Task: estimate the LDA+U result for copper gallium oxide [R3m, rhombohedral].
Answer: density of states within about 0.2 eV of the Fermi level 0.310 states/eV per atom and mean Fermi velocity 1.828 10⁵ m/s

Task: estimate the PBE+U result for CaAgCoF6 [P-31c, trigonal].
Answer: volume 15 Å³/atom

Q: What does GGA-PBEsol give for KNaGeF6 [F-43m] (-1.5% biaxial strain in the (001) plane, other dimensions held)?
A: The energy relative to the unstrained cell is 2.850 meV/atom and the mean in-plane stress, positive in tension is -1.549 GPa.

Task: estimate the GGA-PBE result for CeMgBiSb [P4/nmm, tetragonal].
Answer: density of states within about 0.2 eV of the Fermi level 1.910 states/eV per atom, spin polarisation near the Fermi level 83.44 % and largest spin moment on one atom 1.120 μB

Task: estimate the r²SCAN result for KLaZr2O6 [I-42m, tetragonal] (-3.6% biaxial strain in the (001) plane, other dimensions held).
Answer: electron effective mass 1.15 m_e

Task: estimate the PBE+D4 result for Cu2Br3 [R-3c, rhombohedral] (remark: doubtful: it includes the strain energy of another functional's geometry).
Answer: formation energy -0.4 eV/atom

Task: estimate the GGA-PBEsol result for B2 cobalt aluminide [Pm-3m, cubic] (on the lattice of CoFe) (remark: doubtful).
Answer: Poisson's ratio (Hill average) 0.242 and longitudinal speed of sound in a polycrystal 7.799 km/s

Q: What does AM05 give for SnSi3O8 [Cmmm, orthorhombic] (-2.4% uniaxial strain along [001], other dimensions held)?
A: The calculated smallest direct gap is 3.925 eV.

Task: estimate the GGA-PBE result for MgCd3Se4 [Amm2, orthorhombic] (on the lattice of MgCd3S4) (remark: doubtful).
Answer: mean electronic relative permittivity 6.490 and long-wavelength refractive index (mean over directions) 2.548

Task: estimate the r2SCAN+rVV10 result for VS2 [P-3m1] (remark: doubtful: it includes the strain energy of another functional's geometry).
Answer: formation energy -1.1 eV/atom

Task: estimate the GFN1-xTB (tight binding) result for fluorite-type cobalt disilicide [Fm-3m, cubic] (-4.5% biaxial strain in the (001) plane).
Answer: lowest optical phonon at the zone centre (negative if imaginary) 264.1 cm⁻¹

Task: estimate the GGA-PBEsol result for TiWO5 [Pmn21, orthorhombic] (+1% biaxial strain in the (001) plane).
Answer: energy relative to the unstrained cell 2.050 meV/atom and mean in-plane stress, positive in tension 2.730 GPa

Q: What does SevenNet-0 (machine-learned potential) give for NbTiSiGe [Pm, monoclinic]?
A: The lowest optical phonon at the zone centre (negative if imaginary) is 81.46 cm⁻¹.

Q: What does r²SCAN give for BaSrNbPbO6 [Pmmm, orthorhombic]?
A: The density of states within about 0.2 eV of the Fermi level is 0.053 states/eV per atom.

Q: What does DFT-LDA give for a sheet of Ge2Se3S?
A: The density of states within about 0.2 eV of the Fermi level is 0.227 states/eV per atom.

Task: estimate the GGA-PBE result for TaNbCN [P-6, hexagonal].
Answer: lattice constant a 5.279 Å, lattice constant c 5.925 Å, density 10.45 g/cm³, mean distance to the nearest neighbour 2.110 Å, shortest distance from C to its first shell of neighbours 2.115 Å and longest distance from C to its first shell of neighbours 2.176 Å